* hydroxyl-covered monoclinic HfO₂(1̄11) with OH densities of 2.3 nm⁻² (terminal) and 2.3 nm⁻² (bridging), O atom (bonded to C; accepting an H bond from O; one of 2 alike) of intact adsorbed W(CO)6, adsorbed at an areal density of 0.76/nm²: r²SCAN ΔSCF on r²SCAN+rVV10 geometries (remark: its lab check passed, but had no case like this; a bond of the surface opens) core-level O 1s binding energy (from the vacuum level of the adsorbate-free surface, calibrated to one measured line) 538.32 eV, core-level O 1s binding-energy shift (relative to the substrate's own line) 3.12 eV, initial-state part of the O 1s shift (relative to the substrate's own line) 2.63 eV, final-state (screening) part of the O 1s shift (relative to the substrate's own line) 0.49 eV
* OH-terminated amorphous SiO₂ (4.1 OH nm⁻²), O atom (in a molecule with no bond to the surface; bonded to C and Si; accepting an H bond from O; one of 2 alike) of intact adsorbed SiPh(OMe)3, adsorbed at an areal density of 0.69/nm²: r²SCAN ΔSCF on r²SCAN+rVV10 geometries (remark: its lab check passed, but had no case like this; one small patch, and a learned potential made the glass; the surface is metastable, as it has a lower form) core-level O 1s binding energy (from the vacuum level of the adsorbate-free surface, calibrated to one measured line) 538.22 eV, core-level O 1s binding-energy shift (relative to the substrate's own line) 0.02 eV, initial-state part of the O 1s shift (relative to the substrate's own line) 0.04 eV, final-state (screening) part of the O 1s shift (relative to the substrate's own line) -0.02 eV
* hydroxylated α-Al₂O₃(0001) (15.3 bridging OH/nm²), O atom (bonded to C and Hf; one of 4 alike) of intact adsorbed Hf(OiPr)4, adsorbed at an areal density of 0.73/nm²: PBEsol ΔSCF on r²SCAN+rVV10 geometries (remark: its lab check passed, but had no case like this) core-level O 1s binding energy (from the vacuum level of the adsorbate-free surface, calibrated to one measured line) 535.80 eV, core-level O 1s binding-energy shift (relative to the substrate's own line) 1.46 eV
* bare amorphous InGaZnO4, surface O atom (bonded to Ga and In, and to In of the adsorbate; 0.8 Å below the adsorbate-free surface's top heavy atom; one of 2 alike) beside reacted InEt3 (split into C4H10In (on O) and C2H5 (on In)), coverage 0.86 per nm²: r²SCAN ΔSCF on r²SCAN+rVV10 geometries (remark: its lab check passed, but had no case like this; one small patch, and a learned potential made the glass; other products may be lower) core-level O 1s binding energy (from the vacuum level of the adsorbate-free surface, calibrated to one measured line) 536.00 eV, core-level O 1s binding-energy shift (relative to the substrate's own line) -0.04 eV, initial-state part of the O 1s shift (relative to the substrate's own line) -0.11 eV, final-state (screening) part of the O 1s shift (relative to the substrate's own line) 0.07 eV
* (110) surface of molybdenum with a 2×1 superstructure of oxygen in threefold hollows at half-monolayer coverage, surface O atom (bonded to 3 Mo, and to Hf of the adsorbate; 0.2 Å above the adsorbate-free surface's top heavy atom; one of 2 alike) beside intact adsorbed HfI4, adsorbed at an areal density of 0.89/nm²: RPBE ΔSCF on r²SCAN+rVV10 geometries (remark: its lab check passed, but had no case like this) core-level O 1s binding energy (from the Fermi level, calibrated to one measured line) 530.96 eV